The (11-20) face of CuPt-ordered AlGaAs2 (t_film = 8.0 Å) was studied in revPBE+D3(BJ), where its ionization potential equals 4.97 eV.

A neutral Si vacancy in SnSiGe2 in P-4m2 (32-atom cell, from the pure elements) was studied in r²SCAN+rVV10 (remark: doubtful), where its formation energy equals 2.65 eV.

Within GGA-PBE, the (110) face of TaAs2 in C2/m (t_film = 9.5 Å) is found to have a surface energy of 1.33 J/m².

Within r2SCAN meta-GGA, GaInAs2 in Amm2 is found to have a mean electron effective mass of 0.03 electron masses.